Calculated properties

- Si(100)-(2×1) surface with all dimers doubly occupied by Br (one per dimer atom), one impact of a neutral 35 eV Ar atom, normal-incidence trajectory aimed 0.1 Å off the highest atom (Br), 0.10 Å from Br at height 2.1 Å above the top and 0.70 Å from top-level Si, slab at 0 K: r2SCAN molecular dynamics (remark: one trajectory, not a mean) maximum depth d_max of Ar below the topmost host atom (negative above it) -3.36 Å, distance of closest approach between the projectile and any Br atom 1.46 Å, highest recoil energy among the slab's silicon atoms 11.31 eV, highest recoil energy among the slab's bromine atoms 22.33 eV